Calculated properties

The Si_Sb–H_i complex in GaSb-I (charge 0, C3v symmetry, atom: the defect's H, with 1 Si and 1 Ga as neighbours) was studied in r2SCAN, where its Si–H–Ga bond angle equals 180 degrees.